Computed values

* clean (001) surface of monoclinic HfO2, ordered monolayer of the phosphonic acid C8H19O3P (R-PO(OH)2 → RPO3H* + H*, R = octyl, H* on a surface anion): r²SCAN+rVV10 on rev-vdW-DF2 geometries (remark: this kind of calculation missed its lab check; at one density or more, protons moved, so the layer isn't quite the equation's product; at one density or more, includes a rearrangement of the surface) packing density with the lower energy per molecule (2.53 vs. 3.79) 2.53 molecules/nm²
* thermal ALD of TiSi2 on Si-terminated C54-TiSi2(111) from Ti(N(CH3)2)2Cl2, then SiH2Cl2, doses: 10 Pa for 2 s then 100 Pa for 10 s, with 5 s purges: a mean-field microkinetic model on r²SCAN+rVV10//rev-vdW-DF2 (worse than guessing on published processes) (remark: this model missed its lab check; growth from the precursor alone may be false; the model has no sink for the precursor's carbon, so any that stays limits growth; some by-products' volatility is assumed; saturation is unsure, as dense layers rebuild the surface; no growth of TiSi2, with solid SiC favoured; that may be false, as this functional puts deposition too far uphill; the precursor alone deposits more if its residues can form a compound) net growth per cycle of silicon at a deposition temperature of 300 °C 0.037 atoms/nm², net growth per cycle of titanium at a deposition temperature of 300 °C 0.018 atoms/nm²
* amorphous Ga-Zn-O with Ga:Zn = 2:1, O atom (bonded to 2 Ga and 2 Zn at 1.83 to 2.19 Å), sample 1, generated by quenching, no defect introduced: HSE06 on r²SCAN geometries (remark: such values missed their lab check; a learned potential made the glass; the sign means little, as η is near 1) oxygen-17 quadrupolar coupling C_Q 3.79 MHz
* amorphous multicomponent oxide with In, Ga and Zn cations in a mole ratio of 1:4:1, Zn atom (neighbours O at 1.91, 1.97, 2.11, 2.31 and 2.41 Å; nearest metal Ga at 2.86 Å), sample 1, generated by quenching, no defect introduced: LAK ΔSCF on r²SCAN geometries (remark: not checked against measurements; a learned potential made the glass) EB(Zn 2p) − ⟨EB(Zn 2p, defect-free film)⟩ 0.65 eV
* the gas-phase dissociative ionization e⁻ + BMe2(OAc) → BMe(OAc) + CH3⁺ + 2 e⁻: ωB97M-V//ωB97X-D3(BJ) (remark: not checked against measurements) thermodynamic threshold energy at 0 K 13.28 eV
* La–Y co-doped polar o-phase Hf0.5Zr0.5O2 (Pca2_1) with La on 6.25% and Y on 6.25% of cation sites, compensated by vacancies on 3.12% of O sites, zero stress, one Hf14Zr14La2Y2O62 SQS supercell, coherent switching path through the t-phase: HSE06 on r²SCAN+rVV10 geometries (remark: not checked against measurements; the tetragonal structure is distorted; the reversed state isn't stable) Eb to reach the tetragonal phase 29.3 meV per formula unit
* low-density amorphous structure of InGaZnO4 at 5.24 grams per cubic centimetre, O atom (bonded to 1 In, 2 Ga and 1 Zn; 3.18 Å from the defect) at interstitial H (charge -1; as a hydroxyl; nearest metals Ga at 2.4 Å, Zn at 2.8 Å, In at 2.9 Å, Ga at 3.0 Å and Ga at 3.2 Å): r2SCAN meta-GGA (remark: such values missed their lab check; a learned potential made the glass; it may ionize in a larger cell; metals trap two of the electrons, and in HSE06 such forms are almost never as stable as charge +1; includes a lasting rearrangement of the glass) oxygen-17 quadrupolar coupling C_Q -1.73 MHz, asymmetry ηQ of the quadrupole coupling tensor 0.32
* Mo(110) (clean surface), reaction Mo(NtBu)2(NMe2)2 → Mo(NtBu)2(NMe2)* + NMe2* (Mo(NtBu)2(NMe2)2 = bis(tert-butylimido)bis(dimethylamido)molybdenum) at a full inhibitor layer of acetic acid (bound by AcOH → C2H3O* + O* + ½ H2; 3.9 per nm²), slab cell with a surface area of 1.54 nm²: rev-vdW-DF2//r²SCAN+rVV10 (remark: not checked against measurements; from a constrained structure, not a true saddle) apparent barrier (transition state vs. separated reactants) 1.30 eV, barrier height measured from the adsorbed state 2.12 eV, ΔE‡ shift of the TS level by the inhibitor (inhibited − uninhibited, best site on each) 5.31 eV
* HF2⁻-mediated Si–N bond scission in the SiCN model cluster Si(NH2)3-N(CH3)SiH3 in water, 3 additional explicit H₂O, etchant at 1 mol L⁻¹, associative reaction path: B3LYP-D4/C-PCM (remark: this method missed its lab check; probably overstates the barrier, as another protonated group would leave first; ωB97M-V's Si-N barriers are far below those from measured etch rates) increase in Gibbs energy at 25 °C across the pair of points setting the barrier in ωB97M-V 56.9 kJ/mol
* Ir(cyclo[C(CH2)CHCHCHCH])(chd) adsorbed on Ir(111), chd: 1,3-cyclohexadiene: r²SCAN+rVV10//rev-vdW-DF2 (remark: the same calculation in rev-vdW-DF2 missed its lab check) E_form (ref. Ir(s), CH4(g), H2(g)) 11.14 eV
* gas-phase reaction GaMe2(CH2Ph) → GaMe2 + CH2Ph: a collision-limit estimate on ωB97M(2)//PBE0-D3(BJ) (remark: not checked against measurements) upper-bound log10 k(p→∞) at 200 °C, with k in s⁻¹ -11.1, upper-bound log10 k(p→∞) at 300 °C, with k in s⁻¹ -5.8, upper-bound log10 k(p→∞) at 400 °C, with k in s⁻¹ -2.0
* a-Al2O3/bixbyite In2O3(001), interstitial H (charge +1; 4.2 Å into the amorphous Al2O3 from the interface; nearest its centre are H at 0.0 Å, O at 1.0 Å and O at 2.2 Å) in a stack: PBEsol on HSE06 geometries (remark: atoms' shifts narrowly missed their lab check; one small model of the interface; includes a wider rearrangement of the stack) O 1s ΔBE due to the defect (initial state, single atom, r = 1.0 Å from the defect centre) 1.82 eV, O 1s ΔBE due to the defect (initial state, single atom, r = 2.2 Å from the defect centre) 0.85 eV, Al 2p ΔBE due to the defect (initial state, single atom, r = 2.3 Å from the defect centre) 0.35 eV, initial-state Al 2p BE shift due to the defect for the atom with the lower of 2 distinct values 2.4 Å from its center -0.40 eV, defect-induced Al 2p XPS binding energy shift in the initial-state approximation for the one atom of the higher-valued of 2 types located 2.4 Å from the center of the defect 0.51 eV, initial-state O 1s BE shift due to the defect for the atom with the lower of 2 distinct values 2.4 Å from its center 0.35 eV